Calculated properties

[DFT (r2SCAN)] trigonal K16Na16ZrO3(TeO3)15 (P3): theoretical density = 3.69 g/cm3, formation energy with respect to competing phases = 60 meV per atom, cohesion energy = 3.80 eV/atom